Simulation summary

Formula  Space group  Case  Method  Remark  Surface energy [J m-2]
rhombohedral ZrKTe2(11-20)  R3m  d_slab = 8.1 Å  r2SCAN+SOC  doubtful: it includes the strain energy of another functional's geometry  0.35